Calculated properties

| formula | symmetry | theory | mean spacing of the layers [Å] |
|---|---|---|---|
| NbScSe4 | P2/m | PBE+D3(BJ) | 5.888 |